Calculated properties

crystal & symmetry & system & theory & remark & result \\
\hline
6R-tantalum(IV) selenide & - & 2D sheet, N = 2 layers & GGA-PBE & - & N(E) within ~0.2 eV of EF 0.684 states/eV per atom \\
PdNiGe2 (010) surface & Pmc2_1 & 18.0 Å thick film & GGA-PBEsol & - & electron work function 4.38 eV \\
rhombohedral K2Sn2O3 & - & tin-site antimony, sublattice concentration 1/8 & r²SCAN & doubtful & total spin moment ms of the cell 0.250 Bohr magnetons; highest spin magnetic moment among all atomic sites 0.035 Bohr magnetons \\
GaAl3 (100) surface & P2_1/m & 13.3 Å thick film & PBEsol+D3(BJ) & doubtful: it includes the strain energy of another functional's geometry & specific surface energy 1.24 J/m^2 \\
SnSiC2 & R3m & (11-20) surface, 6.6 Å film & LDA & doubtful: it includes the strain energy of another functional's geometry & specific surface energy 2.17 J/m^2 \\
Rh2As & Fm-3m & neutral rhodium on the arsenic site, 24-atom cell, As-rich growth conditions & PET-OMat-S (machine-learned potential) & - & defect formation energy 4.32 eV \\
NaLiTa2O6 & R3 & - & SevenNet-0 (machine-learned potential) & - & bulk modulus 103 GPa \\
GeSiO4 & Pc & - & GGA-PBEsol & - & shortest interatomic distance 1.628 Å \\
Ni2GeSi & - & (100)-oriented slab, approx. thickness 9 Å, Ti instead of the outermost Ge & GGA-PBE & - & computed energy band gap 0.00 eV \\
CaZn2AsBi & P3m1 & neutral Bi interstitial, 30-atom cell, from the pure elements & GGA-PBE & - & defect formation energy 2.66 eV \\
Hf3Zr2TiN6 & C2/m & (100) surface, 4.7 Å film & GGA-PBEsol & - & specific surface energy 3.04 J/m^2 \\
Sr2TiSnO6 & I4/m & - & LDA & - & computed energy band gap 3.20 eV \\
AuCuSn2 & P3m1 & - & GGA-PBEsol & - & a 4.225 Å; cell length c 15.80 Å \\
FeNiB2 (010) surface & Amm2 & 5.8 Å thick film & GGA-PBE & - & electron work function 4.67 eV \\
TiFeSb & F-43m & Nb substituting for Ti, 1 in 8 & GGA-PBE & - & a 5.965 Å; average distance from the dopant site to its 4 nearest neighbors 2.566 Å; ΔV/V (per-atom volumes) -0.242 % \\
Ca2MgPtPd & Imm2 & (100) surface, 4.3 Å film & GGA-PBE & - & N(E) within ~0.2 eV of EF 0.448 states/eV per atom \\